| crystal | space group | system | theory | remark | E_form [eV] |
|---|---|---|---|---|---|
| Al2Ga3P2As3 | No. 8 | v_P^{0} center (site 2 of 2), 30-atom cell, μ_i = μ_i(pure element) | hybrid DFT (HSE06) | doubtful: it includes the strain energy of another functional's geometry | 4.00 |
| GaCoRuZr | No. 216 | v_Ga^{0} center, 32-atom cell, μ_i = μ_i(pure element) | r2SCAN+SOC | - | 4.51 |
| PtCo6Ir | No. 187 | N_i^{0} center, 24-atom cell, μ_i = μ_i(pure element) | SevenNet-l3i5 (machine-learned potential) | - | 0.66 |
| ordered Si0.5Ge0.125Sn0.375 | No. 38 | v_Ge^{0} center, 32-atom cell, μ_i = μ_i(pure element) | mBEEF | doubtful: it includes the strain energy of another functional's geometry | 1.91 |
| tellurium(IV) bromide (TeBr4) | No. 15 | He_i^{0} center, supercell size: 30 atoms, chemical potential limit: Te-rich | r2SCAN+rVV10 | doubtful: it includes the strain energy of another functional's geometry | 0.24 |
| GaAuZr | No. 156 | Au_Zr^{0} center, 54-atom cell, μ_i = μ_i(pure element) | DFT (r2SCAN) | - | 2.57 |
| Hg3Cd4Te7 | No. 44 | v_Cd^{0} center (site 3 of 4), 28-atom cell, μ_i = μ_i(pure element) | hybrid DFT (HSE06) | doubtful: it includes the strain energy of another functional's geometry | 3.32 |
| SnPt3S4Se4 | Cm | neutral Se vacancy (site 4 of 4), 36-atom cell, from the pure elements | TM | doubtful: it includes the strain energy of another functional's geometry | 2.61 |